DFT results

Within PBEsol+DMFT, Cd substituting for Al (site 1 of 3) in Ru7CuAl6 (space group P4/mmm) (16.7% Cd) is found to have a max. long-lived d moment (PM state) of 0.309 Bohr magnetons and an instantaneous d-shell moment (maximum over sites) of 1.526 Bohr magnetons.
Na2FeGeS4 (space group I-4) was studied in PBEsol+DMFT, where its max. long-lived d moment (PM state) equals 3.758 Bohr magnetons and its instantaneous d-shell moment (maximum over sites) equals 3.803 Bohr magnetons.
Within PBEsol+DMFT, L21 Co2MnGa is found to have a max. long-lived d moment (PM state) of 3.292 Bohr magnetons and an instantaneous d-shell moment (maximum over sites) of 3.504 Bohr magnetons.
A (101)-oriented film of TaAu (~12 Å thick ({111} of the parent cubic lattice), outermost Ta replaced by Nb) was studied in PBEsol+DMFT, where its max. long-lived d moment (PM state) equals 0.227 Bohr magnetons, its instantaneous d-shell moment (maximum over sites) equals 1.815 Bohr magnetons and its ratio of the quasiparticle effective mass to the band mass equals 1.087.
Au substituting for Co in CoCu6Al (space group R-3m) (1 in 4) was studied in PBEsol+DMFT, where its max. long-lived d moment (PM state) equals 1.234 Bohr magnetons and its instantaneous d-shell moment (maximum over sites) equals 1.659 Bohr magnetons.
A neutral chromium-on-zirconium antisite defect (Cr_Zr) (site 3 of 3) in Zr6CrN7 (space group R-3m) (periodic cell with 42 atoms) was studied in PBEsol+DMFT, where its max. long-lived d moment (PM state) equals 2.580 Bohr magnetons and its instantaneous d-shell moment (maximum over sites) equals 2.849 Bohr magnetons.
PtNiSn2 (space group P4mm) was studied in PBEsol+DMFT, where its max. long-lived d moment (PM state) equals 0.048 Bohr magnetons, its instantaneous d-shell moment (maximum over sites) equals 0.961 Bohr magnetons and its ratio of the quasiparticle effective mass to the band mass equals 1.143.
Within PBEsol+DMFT, Pt3Ni4 (space group R-3m) is found to have a max. long-lived d moment (PM state) of 0.459 Bohr magnetons and an instantaneous d-shell moment (maximum over sites) of 1.065 Bohr magnetons.
WFePt2 (110) (space group P4/mmm) (slab thickness = 3.8 Å) was studied in PBEsol+DMFT, where its max. long-lived d moment (PM state) equals 2.862 Bohr magnetons and its instantaneous d-shell moment (maximum over sites) equals 2.970 Bohr magnetons.
Within PBEsol+DMFT, Si substituting for As in Cu3As2O8 (space group P-1) (1 in 4) (remark: not the ground state) is found to have a max. long-lived d moment (PM state) of 0.927 Bohr magnetons and an instantaneous d-shell moment (maximum over sites) of 0.982 Bohr magnetons.
Within PBEsol+DMFT, tetragonal Sr2CoWO6 (100) (slab thickness = 5.5 Å) (remark: not the ground state) is found to have a max. long-lived d moment (PM state) of 2.814 Bohr magnetons and an instantaneous d-shell moment (maximum over sites) of 2.863 Bohr magnetons.
Hf3Zr2Ti2N7 (space group C2/m) was studied in PBEsol+DMFT, where its max. long-lived d moment (PM state) equals 0.168 Bohr magnetons and its instantaneous d-shell moment (maximum over sites) equals 1.448 Bohr magnetons.
Hf2VZn (110) (space group P4/mmm) (slab thickness = 6.9 Å) was studied in PBEsol+DMFT, where its max. long-lived d moment (PM state) equals 1.581 Bohr magnetons, its instantaneous d-shell moment (maximum over sites) equals 2.417 Bohr magnetons and its ratio of the quasiparticle effective mass to the band mass equals 1.928.
A neutral interstitial hydrogen atom (H_i) in MnGe2Cl6 (space group C2/m) (periodic cell with 27 atoms) was studied in PBEsol+DMFT, where its max. long-lived d moment (PM state) equals 4.857 Bohr magnetons and its instantaneous d-shell moment (maximum over sites) equals 4.871 Bohr magnetons.
Within PBEsol+DMFT, CaMnOS (100) (space group Cmc2_1) (slab thickness = 3.7 Å) (remark: not the ground state) is found to have a max. long-lived d moment (PM state) of 4.783 Bohr magnetons and an instantaneous d-shell moment (maximum over sites) of 4.805 Bohr magnetons.
Gallium on the molybdenum site (Ga_Mo) in α-MoB2 (space group P6/mmm) (1 of 8 replaced) was studied in PBEsol+DMFT, where its max. long-lived d moment (PM state) equals 0.146 Bohr magnetons and its instantaneous d-shell moment (maximum over sites) equals 1.748 Bohr magnetons.